DFT results

Fe11Ti5O24 in P1 by r2SCAN+U -> density ρ 4.93 g/cm3, energy relative to competing phases 18 meV atom⁻¹
As8Te3 in R-3m by r²SCAN -> total magnetic moment per atom 0.00 Bohr magnetons per atom
Sc2Si in Pnma by PBEsol, Reuss's bound at 300 K -> PBEsol-calculated K_Reuss at room temperature 79.0 GPa
CdNi2O4 in I41/amd by r2SCAN+U -> density ρ 6.35 g/cm3, energy relative to competing phases 29 meV atom⁻¹